First-principles data

When a sheet of SnPtSSe3 (Pm) (4 layers) is calculated with PBE+D3(BJ) (remark: doubtful), the ionisation energy is 4.8 eV.
When a sheet of sodium hexabromorhenate(IV) is calculated with GGA-PBE, the ionisation energy is 6.2 eV.
We ran HSE06@PBE on a sheet of ordered Ga0.5Al0.5Te (P3m1) (3 layers) (remark: doubtful) and found that its ionisation energy is 5.2 eV.
We ran r2SCAN+D3(BJ) on a sheet of CdTeMoO6 (P-42_1m) (2 layers) and found that its ionisation energy is 8.3 eV.
We ran GGA-PBE on the (100) surface plane of Sr2HfSnO6 (I4/m) (11.5 Å film) and found that its ionisation energy is 6.0 eV.
We ran AM05 on the (11-20) surface of Cd2Hg2SeTe3 (P3m1) (4.5 Å film) and found that its ionisation energy is 5.4 eV.
When a sheet of GeSb2Se4 is calculated with r2SCAN+rVV10 (remark: doubtful), the ionisation energy is 4.9 eV.
As measured, SnO2 (P42/mnm) has an ionisation energy of 8.6 eV. When the (0001) surface of SnO2 (P3121) (8.3 Å film) is calculated with GGA-PBEsol, the ionisation energy is 7.4 eV.
We ran HSEsol on a sheet of PVC2 and found that its ionisation energy is 6.9 eV.
We ran LDA on a sheet of Bi4Se3Te3 (P2/m) (2 layers) and found that its ionisation energy is 5.5 eV.
We ran r2SCAN+rVV10 on the (001) surface plane of TiGe2O6 (C2) (5.8 Å film) and found that its ionisation energy is 7.5 eV.
When the (100) surface plane of ordered Si0.5Ge0.5O2 (Cmmm) (12.3 Å film) is calculated with GGA-PBE, the ionisation energy is 8.0 eV.
When the (11-20) surface plane of w-boron nitride (11.5 Å film) is calculated with LDA, the ionisation energy is 7.0 eV.
When the (010) surface plane of ordered Cd0.75Zn0.25O (C2/m) (4.9 Å film) is calculated with GGA-PBE, the ionisation energy is 4.9 eV.
We ran revPBE on a sheet of ordered Mo0.75W0.25S2 and found that its ionisation energy is 5.7 eV.
We ran PBE0@PBE on the (010) surface of Cd2ZnSTe2 (Imm2) (8.6 Å film) and found that its ionisation energy is 5.9 eV.
When the (11-20) surface plane of In3P2As (P3m1) (6.4 Å film) is calculated with LDA, the ionisation energy is 5.3 eV.
When a sheet of Pb2Sn2I7Br is calculated with GGA-PBE (remark: doubtful), the ionisation energy is 6.2 eV.
As measured, TiO2 (phase not stated) has an ionisation energy of 7.3 eV. We ran HSE06 on the (10-11) surface of TiO2 (P6222) (7.8 Å film) and found that its ionisation energy is 9.0 eV.
When a sheet of AlBN2 is calculated with LDA, the ionisation energy is 5.9 eV.
When the (010) surface plane of SnGeSb2Te5 (Cm) (12.4 Å film) is calculated with LDA, the ionisation energy is 4.8 eV.
We ran PBE0@PBE on a sheet of CaH2O2 (P-3m1) (1 layer) and found that its ionisation energy is 6.7 eV.
We ran LDA on the (0001) surface of 4H-Ge (P63/mmc) (13.3 Å film, hydrogen-capped) and found that its ionisation energy is 4.3 eV.
When the (100) surface plane of tetragonal zirconium(IV) oxide (5.3 Å film) is calculated with GGA-PBEsol, the ionisation energy is 4.7 eV.
When the (11-20) surface plane of GaAlNP (P3m1) (8.7 Å film) is calculated with GGA-PBEsol, the ionisation energy is 5.0 eV.
When a (100) film of potassium aluminium tetrafluoride (about 7 Å thick (on the ordered crystal's own axes), with Br for the outermost F) is calculated with r²SCAN, the ionisation energy is 7.2 eV.
We ran LDA on a sheet of SiH (P-3m1) (4 layers) and found that its ionisation energy is 5.2 eV.
We ran PW91 on the (100) surface plane of beta-lithium metagallate (13.5 Å film) and found that its ionisation energy is 5.7 eV.
When the (11-20) surface plane of ordered GaP0.2As0.8 (R3m) (7.9 Å film) is calculated with GGA-PBE, the ionisation energy is 5.0 eV.
When the (010) surface plane of orthorhombic calcium dichloride (Pnnm) (12.8 Å film) is calculated with GGA-PBEsol, the ionisation energy is 7.8 eV.
We ran GGA-PBE on the (100) surface plane of Cu3BrI2 (Imm2) (8.5 Å film) and found that its ionisation energy is 4.8 eV.
When a sheet of MgAl2H8 is calculated with HSE06, the ionisation energy is 8.7 eV.